Formula	Symmetry	Functional	Average Bader volume of Y [Å³]	Average Bader volume of Mn [Å³]	Average Bader volume of Ni [Å³]	Average Bader volume of Ge [Å³]
Y2MnNiGe4	Amm2	DFT-r2SCAN	16.2	14.4	14.5	21.8